Cu11Hg6ZnSn5BTe24 in P1
functional: DFT-r2SCAN
net magnetic moment μ: 0.0 Bohr magnetons per atom

AcGe3 in I4/mmm, (301) surface
functional: DFT-r2SCAN
vacuum work function: 3.6 eV

Cu3As in Pm-3m, (111) surface, slab: large
functional: the study of adsorption in HSE06+D4 (starting from r2SCAN's structures)
S adsorption energy (HSE06+D4): -0.98 eV

Mg20Zn7Mn8O35 in R-3
functional: DFT-r2SCAN
remark: the magnetic order is undecided
maximum local magnetic moment: 4.16 Bohr magnetons
μ_0M: 0.00 T
energy of the lowest non-ferromagnetic order relative to the ferromagnetic state: -40 meV per magnetic atom

C1 N5 Nb3 Zr3 in P4mm
functional: DFT-r2SCAN
modulus of rigidity (G): 153 GPa
Young's modulus: 388 GPa

As1 O5 Ta1 in C2/c
functional: an optimally tuned hybrid (PBE-based)
tuned percentage of short-range HF exchange: 24.1 %
⟨r²⟩ − ⟨r⟩² of the Wannier function used for tuning: 1.13 Å²

Bi1 Cl1 Hg1 O2 in P2₁/m
functional: r2SCAN+D4
bulk modulus B: 43 GPa

N1 S4 Zr3 in R-3m
functional: DFT-r2SCAN
bulk modulus B: 39 GPa

GdSc14TiO24 in P1
functional: DFT-r2SCAN
remark: the magnetic order is undecided
net magnetic moment μ: 0.1 Bohr magnetons per atom

W3TeSe5 in P-62m
functional: DFT-HSE06
computed smallest direct band-gap energy E_g,dir: 1.47 eV
computed band gap including spin-orbit coupling: 1.20 eV

Bi1 K1 O3 Rb2 in P2₁3
functional: the study of doping limits (r2SCAN, against HSE06's band edges)
n-type pinning energy below the CBM: 0.54 eV

Ru1 Si1 Y1 in P4/nmm
functional: DFT-r2SCAN
mass density: 6.29 g/cm3
decomposition energy ΔE_d (compound minus competing phases): -29 meV per atom
cohesive energy: 5.91 eV/atom
electronic DOS g(E_F): 0.58 per eV per atom